First-principles data

Crystal & Space group & Case & Method & Remark & Result \\
\hline
15R-carborundum & R3m & Ir$_\text{Si}$ center (site 2 of 5), 1 in every 20 substituted & DFT (LDA) & doubtful & net spin moment of the cell 0.000 μB; largest spin moment on one atom 0.001 μB \\
Zn$_{7}$MgO$_{8}$ & I-4m2 & Cu$_\text{Zn}$ center (site 2 of 2), 1 in every 14 substituted & GAM & - & net spin moment of the cell 0.999 μB; largest spin moment on one atom 0.512 μB \\
Ge$_{3}$Si$_{3}$N$_{8}$ & P3 & neutral V$_\text{Ge}$ center (site 1 of 2), periodic cell with 28 atoms & DFT-PBEsol & - & net spin moment of the cell 4 μB; largest spin moment on one atom 0.644 μB \\
zinc titanium nitride & I-42d & neutral F$_\text{i}$ center, periodic cell with 40 atoms & r²SCAN+rVV10 & doubtful: the moment doesn't fit the electron count, so bands are partly filled on this k-mesh & net spin moment of the cell 0.742 μB; largest spin moment on one atom 0.077 μB \\
orthorhombic AgCNS & - & Mo$_\text{Ag}$ center, 1 in every 8 substituted & AM05 & - & net spin moment of the cell 3.001 μB; largest spin moment on one atom 1.935 μB \\
Bi2Se2ClI & P3m1 & Ge substituting for Bi (6-fold site), 1 in 8 & r²SCAN+D3(BJ)-ATM & - & net spin moment of the cell 1 μB; largest spin moment on one atom 0.233 μB \\
double perovskite La$_{2}$MgGeO$_{6}$ & - & Au$_\text{Mg}$ center, 1 in every 7 substituted & DFT-PBEsol & - & net spin moment of the cell 1 μB; largest spin moment on one atom 0.443 μB \\
Pb$_{2}$MgS$_{2}$Se & P-3m1 & neutral Pb$_\text{S}$ center, periodic cell with 24 atoms & HLE17 & - & net spin moment of the cell 1.995 μB; largest spin moment on one atom 0.496 μB \\
TiSn$_{2}$O$_{4}$ & P4$_{2}$/mbc & Br$_\text{O}$ center (next to 1 Sn and 2 Ti), 1 in every 16 substituted & PBEsol+U & - & net spin moment of the cell 1 μB; largest spin moment on one atom 0.458 μB \\
scheelite-type BaWO4 & I41/a & Na substituting for Ba, 1 in 8 & r²SCAN+rVV10 & - & net spin moment of the cell 1 μB; largest spin moment on one atom 0.071 μB \\
hexagonal dilithium peroxide & - & Ge$_\text{O}$ center, 1 in every 16 substituted & DFT (LDA) & - & net spin moment of the cell 0.001 μB; largest spin moment on one atom 0.000 μB \\
monoclinic zirconium(IV) oxide & P2$_{1}$/c & Lu$_\text{Zr}$ center, 6.25% Lu substitution & DFT-PBEsol & doubtful & net spin moment of the cell 0.354 μB; largest spin moment on one atom 0.032 μB \\
scandium oxide fluoride & P4$_{1}$2$_{1}$2 & Cl$_\text{O}$ center, 12.5% Cl substitution & hybrid DFT (HSE06) & - & net spin moment of the cell 1 μB \\
HfZr2S4Se2 & P3m1 & V substituting for Hf, 1 in 4 & rVV10 & - & net spin moment of the cell 1 μB; largest spin moment on one atom 1.166 μB \\
Al$_{5}$Ga$_{3}$P$_{8}$ & Amm2 & neutral V$_\text{P}$ center (site 6 of 6), periodic cell with 32 atoms & EV93 & doubtful & net spin moment of the cell 1.001 μB \\
Sn$_{2}$Pb$_{8}$S$_{5}$Se$_{5}$ & P-1 & In$_\text{Sn}$ center, 1 in every 4 substituted & GAM & doubtful: the moment doesn't fit the electron count, so bands are partly filled on this k-mesh & net spin moment of the cell 0.645 μB; largest spin moment on one atom 0.162 μB \\